First-principles data

[HSE] tetragonal MnRh2Sb (100), 4.1 Å thin film: workfunction = 4.3 eV
[PBEsol+DMFT] LaAgSeTe (P21/c), cobalt dopant on a silver site (Co_{Ag}), Co doping level: 12.5%: largest local d moment surviving at long times in the paramagnet = 1.933 μB, largest instantaneous d-shell moment m_inst = 1.999 μB
[r²SCAN] Mn2Rh6B (Fm-3m), (111) surface, 8.9 Å film: total magnetic moment per atom = 1.0 Bohr magnetons per atom
[HSE06+D3] Hf2ZrTiSe8 (P2/m): volume per atom = 25 Å³ per atom